{"compound": "Cs2Sn2Cl3Br3", "space_group": "Pmm2", "system": "(001) plane strained biaxially by -2.4%", "method": "MS2", "orientationally averaged effective hole mass (harmonic average) [m₀]": 0.086}
{"compound": "In2HfMnSi2", "space_group": "P-3m1", "method": "DFT-PBE", "enthalpy of formation [eV atom⁻¹]": 0.2}